According to DD-PBE0 on HSE06 geometries, Cd on Si's site in diamond cubic Si in Fd-3m (charge -1, spin 1/2, about Cs symmetry, nucleus: Si with 4 Si at 2.36 Å, 5.84 Å from the atom with the most spin, mean of 2 alike) (remark: sensitive to the k-mesh; the isotropic part lacks core polarization) has an A_iso(²⁹Si) of -7.53 MHz and an axial component b of the ²⁹Si hyperfine tensor (A∥ = a + 2b) of -1.93 MHz.
According to r2SCAN on HSE06 geometries, a H_i-Mg_Si pair in beta-trisilicon tetranitride in P6_3/m (charge 0, spin 1/2, about Cs symmetry, nucleus: Si with 4 N at 1.74 Å, 3.3 Å from the atom with the most spin, mean of 2 alike) (remark: the isotropic part lacks core polarization) has an A_iso(²⁹Si) of 4.53 MHz and an axial component b of the ²⁹Si hyperfine tensor (A∥ = a + 2b) of -0.47 MHz.
According to r2SCAN on HSE06 geometries, a V_Si-N_C pair in 4H-carborundum (4H polytype, charge -2, spin 1/2, on the hexagonal site of C and the quasi-cubic site of Si, about C1 symmetry, nucleus: Si with 4 C at 1.83 to 1.90 Å, 1.83 Å from the atom with the most spin, the lower in isotropic coupling's size of 2 such) (remark: the isotropic part lacks core polarization) has an A_iso(²⁹Si) of 30.8 MHz and an axial component b of the ²⁹Si hyperfine tensor (A∥ = a + 2b) of 0.82 MHz.
At the HSE06 level, Au_i in α-quartz silicon(IV) oxide (charge +2, spin 1/2, about C2 symmetry, nucleus: Si with 4 O at 1.59 to 1.66 Å, 3.33 Å from the atom with the most spin, mean of 2 alike) (remark: the isotropic part lacks core polarization) shows an A_iso(²⁹Si) of 3.02 MHz and an axial component b of the ²⁹Si hyperfine tensor (A∥ = a + 2b) of -0.30 MHz.